Simulation summary

We ran transition-state theory on rev-vdW-DF2//r2SCAN+rVV10 on tricarbonyl(trimethylenemethane)ruthenium adsorbed on a full inhibitor layer of 2,2,6,6-tetramethyl-3,5-heptanedione (enol) (bound by Hthd → C11H19O2* + ½ H2; 1.9 per nm²), less one molecule per cell, on clean Ru(0001) (1.57 nm² cell) (remark: not checked against measurements; with estimated vibrations) and found that its Arrhenius E_a for molecular desorption at 250 °C is 1.01 eV, its log10 of the molecular desorption rate constant in s⁻¹ at 150 °C is 6.2, its log10 of the molecular desorption rate constant in s⁻¹ at 250 °C is 8.5 and its log10 of the molecular desorption rate constant in s⁻¹ at 350 °C is 10.0.

We ran r²SCAN on Zn-Si co-doped wurtzite AlN with 16.7% Zn and 16.7% Si on the cation sites ((0001) film at -1% biaxial strain, one quasi-random Al32Zn8Si8N48 cell) (remark: not checked against measurements) and found that its static relative permittivity ε_r normal to c at constant strain is 8.35 and its static dielectric constant along c at fixed strain is 9.58.

When Si on Ga's site next to Si on Ga's site in InGaZnO4 in P2/m (Ga and Zn ordered in rows, charge +2, Ci but nearly C2h symmetry, local vibrational mode: the 3rd highest of 8) is calculated with r²SCAN (remark: its lab check passed, but had no case like this), the vibrational frequency in the harmonic approximation is 858 cm^-1 and the harmonic frequency with ³⁰Si replacing ²⁸Si at both Si sites of the defect is 845 cm^-1.

When the gas-phase reaction InF2Cl → InF2 + Cl is calculated with a collision-limit estimate on ωB97M-V//PBE0-D3(BJ) (remark: not checked against measurements), the log10 of an upper bound on the high-pressure rate constant in s⁻¹ at 200 °C is -22.5, the log10 of an upper bound on the high-pressure rate constant in s⁻¹ at 300 °C is -15.7 and the log10 of an upper bound on the high-pressure rate constant in s⁻¹ at 400 °C is -10.9.

We ran PBE0-D3(BJ)//ωB97X-D3(BJ) on the gas-phase dissociative electron attachment e⁻ + GeMe3(NMe2) → GeMe3 + NMe2⁻ (remark: not checked against measurements) and found that its thermochemical threshold E_th(0 K) is 2.68 eV.

When Ca on Si's site in beta-Si3N4 in P63/m is calculated with DD-RSH-CAM, the trap level E_t − E_v (0/-) is 1.73 eV, the trap depth E_c − E_t (0/-) is 5.15 eV, the trap level E_t − E_v (-/2-) is 2.43 eV and the trap depth E_c − E_t (-/2-) is 4.45 eV.

We ran r2SCAN on HSE06 geometries on the F_{O}-P_{Si} associate in α-quartz SiO2 (charge -1, spin 1/2, about C1 symmetry, nucleus: Si with 4 O at 1.59 to 1.63 Å, 4.38 Å from the atom with the most spin) (remark: this charge is never the stable one) and found that its integrated spin magnetization in the atom's Voronoi volume is 0.007 electrons.

When the gas-phase electron-impact dissociative ionization Co(PF3)2 + e⁻ → PF3⁺ + Co(PF3) + 2e⁻ is calculated with PBE0-D3(BJ)//ωB97X-D3(BJ) (remark: not checked against measurements; the double hybrid and the other functionals disagree), the thermochemical threshold E_th(0 K) is 12.68 eV.